Simulation summary

According to DFT (r2SCAN), Ir3Hf in No. 221 has a ⟨q_Bader⟩(Hf) of 1.90 e and a ⟨q_Bader⟩(Ir) of -0.63 e.
At the DFT (r2SCAN) level, the 119Sn Mössbauer spectrum of SnZrMg in No. 129 shows a Sn isomer shift relative to CaSnO3 or SnO2 of 1.77 mm/s, a QS(Sn) of -0.74 mm/s, a main component Vzz of the EFG tensor at Sn of 8.95 ×10²¹ V/m² and a (Vxx − Vyy)/Vzz at the Sn site of 0.00.